compound	space group	case	functional	calculated energy band gap [eV]
Mg2Hf3	R-3m, No. 166	-	r²SCAN	0.00
Zn2SbTe	P-6m2, No. 187	-	r²SCAN	0.00
AlPS4	I222, No. 23	-	r2SCAN0	4.54
GeSi2	P-3m1, No. 164	(0001) biaxial strain, ε = +1%	GGA-PBEsol	0.41
Al2GaCu2	P-3m1, No. 164	-	r2SCAN+D3(BJ)	0.00
AlInPAs	P3m1, No. 156	-	DSH	2.12
MgNaRbO2	C2/c, No. 15	under an applied pressure of 15 GPa	MVS	4.96
Al5N3O3	Pmm2, No. 25	-	SCAN	4.09
CoGa2	P4/mmm	+2% biaxial strain in the (110) plane	HSE	0.00
RuGe2	C2/m, No. 12	under an applied pressure of 20 GPa	r²SCAN	0.00
TiSi3O8	C2/m, No. 12	-	HSE	3.56
ErOF	P4/nmm, No. 129	-	HSE	4.35